DFT results

According to r2SCAN ΔSCF on r2SCAN+rVV10 geometries, a Si atom (bonded to 2 N and 2 C) of intact adsorbed SiMe2(NMe2)2 on fluorinated monoclinic HfO2(001), with 7.6 bridging F per nm² (coverage 0.95 per nm²) (remark: not checked against measurements; one of several forms of this termination; the surface is metastable, as it has a lower form) has a core-level Si 2p3/2 binding-energy shift (relative to Si bonded to 2 N and 2 C in gaseous SiMe2(NMe2)2) of 0.73 eV, an initial-state part of the Si 2p3/2 shift (relative to Si bonded to 2 N and 2 C in gaseous SiMe2(NMe2)2) of 1.70 eV and a final-state (screening) part of the Si 2p3/2 shift (relative to Si bonded to 2 N and 2 C in gaseous SiMe2(NMe2)2) of -0.97 eV.
At the optB88-vdW//rev-vdW-DF2 level, H$_2$* dissociation to 2 H* on CoAl(110) (Al/Co termination, 3.3 N(CH$_3$)$_2$/nm² precoverage) (surface cell area 0.91 nm²) (remark: the same calculation in rev-vdW-DF2 missed its lab check on clean surfaces' barriers; the saddle is mainly another motion than the bond's breaking; the clean surface's value is doubtful) shows an energy of the transition state less that on the clean surface, both relative to the gas of 0.01 eV.
At the PBEsol level, the band of the Ge-H stretch of GeH2 bonded to Ge and Si (2 modes per cell) at the reacting site after the step Ge2H6(g) → Ge2H5* + H* (at two bonded surface atoms (bare Si and bare Si)) on otherwise hydrogen-covered silicon (110) face (cell area 1.3 nm²) (remark: not checked against measurements; the product may have lower forms; rough, from few k-points) shows an infrared intensity (per cell, summed over both in-plane directions) of 310 km/mol.
According to HSE06 on r2SCAN geometries, an O atom (neighbours Zn at 1.86 Å (which has 3 O), In at 2.07 Å (5 O), In at 2.13 Å (5 O); 2.74 Å from the defect) at interstitial H (charge 0; as H on metal; nearest metals Zn at 1.8 Å, In at 2.2 Å, In at 2.8 Å, In at 3.0 Å and Zn at 3.1 Å) in amorphous indium zinc oxide with an atomic In:Zn ratio of 5:1 (remark: a learned potential made the glass; the structure isn't a minimum in HSE06; this form is never the stable one in HSE06) has a net s spin on the atom (in its PAW sphere) of 0.001 electrons and a net p spin on the atom (in its PAW sphere) of 0.042 electrons.
According to r2SCAN+rVV10, Hf$_{0.5}$Zr$_{0.5}$O$_2$ + 6.25 at.% Er (cation basis), orthorhombic Pbca, antipolar, with 1.56% of O sites empty to balance the dopant charge (epitaxially strained to the (111) plane of the polar phase at 0% biaxial strain, in its own lowest-energy orientation, single Hf$_{15}$Zr$_{15}$Er$_2$O$_{63}$ SQS) (remark: not checked against measurements) has a shortest edge of the pseudocubic cell of 5.032 Å, a middle edge of the pseudocubic cell of 5.095 Å and a longest edge of the pseudocubic cell of 5.251 Å.
At the optB88-vdW//rev-vdW-DF2 level, the bond-breaking step RhH(PF$_3$)$_4$* → Rh(PF$_3$)$_4$* + H* on hydrogen-precovered rhodium (111), 7.6 H nm⁻² (surface cell area 1.57 nm²) (remark: the same calculation in rev-vdW-DF2 missed its lab check on clean surfaces' barriers) shows an activation barrier from the adsorbed reactant of 0.17 eV and an energy of the transition state relative to the gas-phase reactant of -1.38 eV.
According to r2SCAN, the complex formed by boron substituting for silicon and hafnium substituting for silicon in α-quartz SiO$_2$ in P3$_2$21, #154 (lowest-energy configuration for each charge state) (remark: not checked against measurements) has a relaxation volume (charge -1, Fermi level at the valence band top) of 8.8 Å³, a relaxation volume (charge -1, Fermi level at the conduction band bottom) of -6.1 Å³, a slope of the formation energy with tensile biaxial strain in the (001) plane (charge -1, Fermi level at the valence band top) of -50 meV/%, a slope of the formation energy with tensile strain under uniaxial stress along [100] (charge -1, Fermi level at the valence band top, minimum over orientations) of -63 meV/% and a slope of the formation energy with tensile strain under uniaxial stress along [100] (charge -1, Fermi level at the valence band top, maximum over orientations) of 41 meV/%.
At the RPBE level, Mg at the Σ13 (431)[-111] symmetric tilt grain boundary in fcc Cu (one solute atom per 0.98 nm²) (remark: only its sign in r2SCAN was checked against measurements) shows a Rice-Wang change in the work of separation per solute atom (negative if embrittling) (solute left where the cleavage finds it) of 0.18 eV.
According to r2SCAN, Mg on Ga's site with added H near the interface of Al2O3 on Al0.25Ga0.75N(0001) (3.5 Å into the Al0.25Ga0.75N from interface 1, the Ga face, (0001), of Al0.25Ga0.75N against Al2O3) (remark: one site in one model; its depth differs with its charge; not checked against measurements) has a passivation reaction energy (negative if exothermic) exchanging atoms with H2 molecules (Fermi level at mid-gap of Al0.25Ga0.75N) of -0.11 eV.
At the ωB97M-V//ωB97X-D3(BJ) level, the gas-phase dissociation ZrH(iPr)3 → ZrH(iPr)2 + iPr (remark: not checked against measurements) shows a bond dissociation energy at 0 K of 2.75 eV.
According to PBEsol, perovskite BaZrO3 with 1 Zn for Zr and 1 O vacancy in 8 formula units (lowest arrangement found, stress-free, space group Cm) (remark: not checked against measurements) has a lowest zone-center optical phonon (39-atom cell, no LO-TO splitting) of 33 cm-1 and a highest zone-center optical phonon (39-atom cell, no LO-TO splitting) of 792 cm-1.
According to HSE06 on r2SCAN geometries, an In atom (bonded to 6 O; to 5 O without the defect; 2.68 Å from the defect) at interstitial H (charge -1; as a hydroxyl; nearest metals In at 2.6 Å, In at 2.7 Å, In at 2.7 Å, In at 2.9 Å and In at 2.9 Å) in amorphous In2O3 (remark: such values missed their lab check, which had only other elements; a learned potential made the glass; metals trap two of the electrons, and in HSE06 such forms are almost never as stable as charge +1; includes a lasting rearrangement of the glass) has a quadrupole coupling C_Q of ¹¹⁵In of -215 MHz.